Within r2SCAN, Co1 Ga1 Ge1 Ru1 in F-43m, cubic is found to have an imaginary part of the interband dielectric function at 3 eV of 13 and an imaginary part of the interband dielectric function at 5 eV of 6.5.
CaBe2Ge2-type LaIr2Si2 was studied in r2SCAN, where its imaginary part of the interband dielectric function at 3 eV equals 12 and its imaginary part of the interband dielectric function at 5 eV equals 8.6.
Ca3 Cu8 Ga3 in C2/m, monoclinic was studied in r2SCAN, where its imaginary part of the interband dielectric function at 3 eV equals 8.0 and its imaginary part of the interband dielectric function at 5 eV equals 4.9.
Within r2SCAN, Nb2RuAu in P4/mmm is found to have an imaginary part of the interband dielectric function at 3 eV of 19 and an imaginary part of the interband dielectric function at 5 eV of 12.
Within r2SCAN, Au3 Mg1 in P6_3/mmc, hexagonal is found to have an imaginary part of the interband dielectric function at 0.5 eV of 87, an imaginary part of the interband dielectric function at 0.75 eV of 63, an imaginary part of the interband dielectric function at 1 eV of 41, an imaginary part of the interband dielectric function at 1.25 eV of 18, an imaginary part of the interband dielectric function at 1.5 eV of 11 and an imaginary part of the interband dielectric function at 2 eV of 5.6.
Within r2SCAN, Ag2 Au1 Sr5 in I4/mcm, tetragonal is found to have an imaginary part of the interband dielectric function at 3 eV of 3.2 and an imaginary part of the interband dielectric function at 5 eV of 3.2.
Within r2SCAN, Ca1 Ni2 Zn9 in P6/mmm, hexagonal is found to have an imaginary part of the interband dielectric function at 3 eV of 15 and an imaginary part of the interband dielectric function at 5 eV of 5.7.
Pd3Pt2In2 in C2/m was studied in r2SCAN, where its imaginary part of the interband dielectric function at 0.5 eV equals 81, its imaginary part of the interband dielectric function at 0.75 eV equals 37, its imaginary part of the interband dielectric function at 1 eV equals 25, its imaginary part of the interband dielectric function at 1.25 eV equals 25, its imaginary part of the interband dielectric function at 1.5 eV equals 21 and its imaginary part of the interband dielectric function at 2 eV equals 16.
O1 S1 Y2 in P4/nmm, tetragonal was studied in r2SCAN, where its imaginary part of the interband dielectric function at 3 eV equals 3.7 and its imaginary part of the interband dielectric function at 5 eV equals 2.6.
Ruddlesden-Popper Sr4Fe3O10 was studied in r²SCAN+U, where its imaginary part of the interband dielectric function at 3 eV equals 7.8 and its imaginary part of the interband dielectric function at 5 eV equals 1.1.
Within r2SCAN, C2 Re1 Tb2 in Pnma, orthorhombic is found to have an imaginary part of the interband dielectric function at 0.5 eV of 27, an imaginary part of the interband dielectric function at 0.75 eV of 22, an imaginary part of the interband dielectric function at 1 eV of 17, an imaginary part of the interband dielectric function at 1.25 eV of 16, an imaginary part of the interband dielectric function at 1.5 eV of 18 and an imaginary part of the interband dielectric function at 2 eV of 14.
Ba1 Pt2 Sn1 Zn1 in I-4m2, tetragonal was studied in r2SCAN, where its imaginary part of the interband dielectric function at 3 eV equals 9.9 and its imaginary part of the interband dielectric function at 5 eV equals 5.0.